{"formula": "H at the (10-12)[1-210] symmetric tilt grain boundary in hcp Ru", "case": "1.46 solute atoms per nm²", "xc": "RPBE", "remark": "the same calculation in r2SCAN missed its lab check", "segregation energy from its most stable site in bulk Ru (negative if bound) (most stable site) [eV]": -0.08}